HSE06 on r2SCAN+rVV10 geometries predicts that Al0.83Sc0.17N:La (16.7 cat%), layered hexagonal structure with the layers fixed flat (0 GPa, Al32Sc8La8N48 quasirandom supercell, single configuration) (remark: not checked against measurements) has a valence-band-edge shift from the wurtzite phase, referenced to the anions of 0.50 eV and a conduction band minimum relative to that of the wurtzite phase, anion-aligned of -0.42 eV.